PdTi4Zn5 (space group P4/mmm); r2SCAN; log moment slope with log volume: 3.36; hydrostatic bulk modulus: 124 GPa
CaCuF5 (space group C2/c); r2SCAN; quadrupole coupling size (Cu): 37.0 MHz; highest NQR line (Cu): 20.8 MHz